Simulation summary

SevenNet-0 (machine-learned potential) run on RuAu4 (R-3m), +1.5% biaxial strain in the (0001) plane, other dimensions held finished: E_strain = 7.315 meV atom⁻¹, mean in-plane stress (negative in compression) = 4.274 GPa